First-principles data

Compound  Case  Functional  Remark  in-plane 2D polarization [pC/m]  Effective charge from the dipole moment per metal atom divided by its polar displacement [e]
monolayer GeSe (SnS type)  structure relaxed starting from a polar configuration  HSE06 on r2SCAN+rVV10 geometries  not checked against measurements  489  4.6